At the HSE06 hybrid DFT level, rhombohedral NiO₆VY₂ (R3̄) shows a net moment of 0.30 μB per atom.